{"compound": "cubic I₃PbTl", "space_group": "Pm3̄m", "method": "MS2", "effective mass of electrons [m₀]": 0.15}
{"compound": "trigonal Mo₂Se₃Te₅W₂", "space_group": "P3m1", "system": "ε_[0001] = -2%, uniaxial", "method": "GLLB-SC", "effective mass of electrons [m₀]": 0.44}
{"compound": "monoclinic ordered ZnS₀.₇₅Te₀.₂₅", "space_group": "Cm", "method": "PBEsol", "effective mass of electrons [m₀]": 0.15}
{"compound": "GeSe₆Sn₂", "system": "atomically thin sheet, in-plane strain: +3%, biaxial", "method": "PBE", "effective mass of electrons [m₀]": 0.31}
{"compound": "hexagonal K₆Se₄Zn", "space_group": "P6₃mc", "system": "under biaxial strain of -0.75% in the (0001) plane", "method": "r2SCAN", "effective mass of electrons [m₀]": 0.32}
{"compound": "orthorhombic ordered GeS₀.₅Se₀.₅", "space_group": "Pmn2₁", "method": "r2SCAN", "effective mass of electrons [m₀]": 0.27}
{"compound": "trigonal Br₂CaH₁₂O₆", "space_group": "P321", "method": "PBE", "effective mass of electrons [m₀]": 0.41}
{"compound": "rhombohedral BiGaIn₂S₆", "space_group": "R3", "method": "PBE", "effective mass of electrons [m₀]": 0.80}